Computed values

At the rev-vdW-DF2 level, NF3 adsorbed on bare Ir(111) (coverage 0.98 per nm², intact) (remark: at best metastable, as a reacted form is lower in r2SCAN+rVV10) shows a shortest N_ads–Ir_surf bond distance of 1.98 Å.